Calculated properties

formula  symmetry  system  method  result
monoclinic TaW<sub>4</sub>Mo  P2<sub>1</sub>/m, No. 11  -  rev-vdW-DF2  N(E) within ~0.4 eV of E<sub>F</sub> 0.421 states/eV per atom
triclinic CaLa<sub>2</sub>RhS<sub>4</sub>O<sub>2</sub>  P-1, No. 2  -  r²SCAN  N(E) within ~0.4 eV of E<sub>F</sub> 0.342 states/eV per atom
Rh2PtNi  P4/mmm  Co substituting for Ni, 1 in 8  GGA-PBEsol  N(E) within ~0.4 eV of E<sub>F</sub> 1.410 states/eV per atom; spin polarization around the Fermi energy -15.73 %; total magnetic moment per cell 14.85 μB; largest local magnetic moment (spin contribution) 1.968 μB
rhombohedral GdNiO<sub>3</sub>  R-3c, No. 167  substitutional nitrogen impurity at the oxygen site, doped with 16.7% nitrogen  PBEsol+U  N(E) within ~0.4 eV of E<sub>F</sub> 0.478 states/eV per atom; spin polarization around the Fermi energy -0.28 %; total magnetic moment per cell 14.03 μB; largest local magnetic moment (spin contribution) 6.854 μB